Simulation summary

r2SCAN+rVV10 with HSE06 band edges predicts that Fm-3m Au(111) on Pnna SnWO4(100), fit 2 (remark: this method failed a lab check: a barrier's change between two metals on one substrate) has an Ec − EF at the interface of 0.356 eV and an EF − Ev at the interface of 1.42 eV.
r2SCAN+rVV10 with HSE06 band edges gives the CuZn (110)/single-layer HfS2 junction (remark: this method failed a lab check: a barrier's change between two contacts, against spectra) an Ec − EF at the interface of 0.307 eV and an EF − Ev at the interface of 1.75 eV.
r2SCAN+rVV10 with HSE06 band edges gives hexagonal Mg (0001) on cubic K2O (111) (remark: this method failed a lab check: a barrier's change between two metals on one substrate) an Ec − EF at the interface of 2.53 eV and an EF − Ev at the interface of 0.681 eV.
r2SCAN+rVV10 with HSE06 band edges gives monoclinic MoO2 (10-1) on orthorhombic Sr3P4 (010) (remark: this method failed a lab check: a barrier's change between two metals on one substrate) an Ec − EF at the interface of 1.09 eV and an EF − Ev at the interface of 0.412 eV.